Q: What does r2SCAN on r2SCAN+rVV10 geometries give for a surface O atom (bonded to H and 3 In; 0.1 Å above the adsorbate-free surface's top heavy atom) beside reacted HCOOH (split into CHO2 (on In) and H (on O)) on clean bixbyite In₂O₃(111) surface (surface coverage 0.56 nm⁻²) (remark: other products may be lower)?
A: The net Bader charge of the oxygen atom in the ground state is -1.32 e and the Bader charge on core-ionised O, counting the hole's positive charge is -0.85 e.

Q: What does r2SCAN on r2SCAN+rVV10 geometries give for a surface O atom (bonded to 3 Al, and to C of the adsorbate; 0.1 Å below the adsorbate-free surface's top heavy atom) beside intact adsorbed CH2 on bare, unpassivated (0001) surface of the α polymorph of Al₂O₃ (surface coverage 0.73 nm⁻²)?
A: The net Bader charge of the oxygen atom in the ground state is -1.41 e and the Bader charge on core-ionised O, counting the hole's positive charge is -0.83 e.

Q: What does r2SCAN meta-GGA give for a Zr substitutional on Hf neighboring N at an interstitial site in m-hafnium oxide (net charge +1 e)?
A: The net Bader charge of one oxygen atom located 3.7 Å from the centre of the defect is -1.34 e and the net Bader charge of one oxygen atom located 5.3 Å from the centre of the defect is -1.34 e.